{"compound": "Gd3Ag4Cd2", "space_group": "Amm2", "method": "r²SCAN", "remark": "the magnetic order is undecided", "magnetic moment [μ_B/atom]": 0.00}
{"compound": "TiAu2", "space_group": "I4/mmm", "method": "r²SCAN", "magnetic moment [μ_B/atom]": 0.00}